First-principles data

Q: What does r²SCAN with HSE06's shift give for a-Sb5Te80Se15 (at.%) (remark: a learned potential made the glass)?
A: The refractive index at 1550 nm is 4.757.

Q: What does r2SCAN give for a-HfO2–Nb2O5 (71.8 mol% HfO2, 28.2 mol% Nb2O5) (remark: a learned potential made the glass)?
A: The static dielectric constant is 19.3.

Q: What does r²SCAN+rVV10 give for a-Ta2O5-Nb2O5 (molar ratio 87:13) (remark: a learned potential made the glass)?
A: The density is 7.050 g/cm³, the Young's modulus is 89.7 GPa, the mean coordination of the cations is 5.65, the mean bond length is 1.958 Å and the formation energy is -3.00 eV/atom.

Q: What does r²SCAN+rVV10 give for a-Ge31Se57S12 (at.%) (remark: a learned potential made the glass)?
A: The density is 3.889 g/cm³, the Young's modulus is 16.2 GPa, the mean coordination is 2.62, the mean bond length is 2.352 Å and the formation energy is -0.202 eV/atom.